Task: estimate the r2SCAN+rVV10 result for 2D In₂Se₃ (monolayer, structure type α-In₂Se₃) (at -4% biaxial strain, uniform polarization reversal at fixed lattice, starting with the fourfold metal below and sixfold above, s is the path length over all atoms) (remark: not checked against measurements).
Answer: voltage of the top-side vacuum with respect to the bottom-side vacuum at a path length s of 5.47 Å 1.41 V